First-principles data

Sc5Ir4Si10 (P4/mbm) by r2SCAN => shear modulus 65 GPa, modulus of elasticity 171 GPa
MnPt5Sn (P4/mmm) by r2SCAN => shear modulus 74 GPa, modulus of elasticity 198 GPa
Sr2Ga2F10·H2O (Cmce) by r2SCAN => shear modulus 35 GPa, modulus of elasticity 91 GPa
Tb3Ni6Ge2 (Im-3m) by r2SCAN => shear modulus 68 GPa, modulus of elasticity 173 GPa
Fe2Co13 (P-1) by r2SCAN => shear modulus 81 GPa, modulus of elasticity 216 GPa
CdBeS2 (I-42d) by r²SCAN+rVV10 => shear modulus 35 GPa, modulus of elasticity 91 GPa
ordered Mg0.75Zn0.25Te (I-42m) by r²SCAN+rVV10 => shear modulus 15 GPa, modulus of elasticity 41 GPa
thallium(I) sulfide (Tl2S) (P-3m1) by r²SCAN+rVV10 => shear modulus 9 GPa, modulus of elasticity 23 GPa
CaTb2Se4 (Pnma) by r²SCAN+rVV10 => shear modulus 28 GPa, modulus of elasticity 74 GPa
SrLa5Te8 (I-4) by r²SCAN+rVV10 => shear modulus 27 GPa, modulus of elasticity 69 GPa
CaTi3O7 (Pnma) by r2SCAN => shear modulus 40 GPa, modulus of elasticity 94 GPa
ZnScAlO4 (Cmcm) by r2SCAN => shear modulus 78 GPa, modulus of elasticity 204 GPa
Cu4Hg8Ga3NbS16 (I-4) by r2SCAN => shear modulus 22 GPa, modulus of elasticity 60 GPa
Na2HPO3·5H2O (Pmn21) by r2SCAN => shear modulus 12 GPa, modulus of elasticity 32 GPa
Sc4AgZn3 (R-3m) by r2SCAN => shear modulus 45 GPa, modulus of elasticity 114 GPa
Zr2PS2 (R-3m) by r²SCAN+rVV10 => shear modulus 32 GPa, modulus of elasticity 79 GPa
Sc2Ni2Ge3 (Cmcm) by r2SCAN => shear modulus 77 GPa, modulus of elasticity 192 GPa
Y4BeBr5 (C2/m) by r²SCAN+rVV10 => shear modulus 21 GPa, modulus of elasticity 52 GPa
CrMn8Ni9Al18 (C2/m) by r2SCAN => shear modulus 81 GPa, modulus of elasticity 198 GPa
LuCoC2 (Amm2) by r2SCAN => shear modulus 108 GPa, modulus of elasticity 272 GPa
Au3SnBi2 (Cmcm) by r²SCAN+rVV10 => shear modulus 20 GPa, modulus of elasticity 57 GPa
ordered Hg0.5Cd0.5Te (C2/m) by r2SCAN => shear modulus 9 GPa, modulus of elasticity 24 GPa
Ca3Mg7Sn4 (C2/m) by r2SCAN => shear modulus 28 GPa, modulus of elasticity 70 GPa
K2CuVTe4 (Fddd) by r2SCAN => shear modulus 7 GPa, modulus of elasticity 19 GPa
CrIn31Sn16Se16 (P2) by r²SCAN+rVV10 => shear modulus 17 GPa, modulus of elasticity 44 GPa
TaNiP (Pnma) by r2SCAN => shear modulus 106 GPa, modulus of elasticity 277 GPa
ZrGeTe3 (Pnma) by r2SCAN => shear modulus 10 GPa, modulus of elasticity 25 GPa
Y7RhPd40Sn8 (I4/mmm) by r2SCAN => shear modulus 49 GPa, modulus of elasticity 131 GPa
NdOSe (Cmce) by r²SCAN+D4 => shear modulus 47 GPa, modulus of elasticity 121 GPa
Ca2MgAg3 (P63/mmc) by r2SCAN => shear modulus 21 GPa, modulus of elasticity 54 GPa
Ti3O4 (I4/mmm) by PBEsol => shear modulus 128 GPa, modulus of elasticity 326 GPa
TaAlGe (Fdd2) by r2SCAN => shear modulus 101 GPa, modulus of elasticity 251 GPa